DFT results

- Rb3CrO8 in #121, substitutional Mn impurity at the Cr site (Mn_Cr), 1-in-4 replacement: DFT-PBEsol (remark: doubtful) substitution energy E_sub 1.67 eV